{"formula": "gaseous InF2Br", "case": "name: bromodifluoroindium", "xc": "G0W0@ωB97X-D3(BJ)//ωB97X-D3(BJ)", "ionization energy of occupied level 1, counted from the highest, degenerate levels grouped [eV]": 11.8}
{"formula": "gaseous TiCl3(OH)", "case": "name: trichloro(hydroxo)titanium", "xc": "G0W0@ωB97X-D3(BJ)//ωB97X-D3(BJ)", "remark": "not checked against measurements", "ionization energy of occupied level 1, counted from the highest, degenerate levels grouped [eV]": 11.7, "ionization energy of occupied level 2, counted from the highest, degenerate levels grouped [eV]": 11.9, "ionization energy of occupied level 3, counted from the highest, degenerate levels grouped [eV]": 12.7, "ionization energy of occupied level 4, counted from the highest, degenerate levels grouped [eV]": 12.8, "ionization energy of occupied level 5, counted from the highest, degenerate levels grouped [eV]": 13.2, "ionization energy of occupied level 6, counted from the highest, degenerate levels grouped [eV]": 13.7}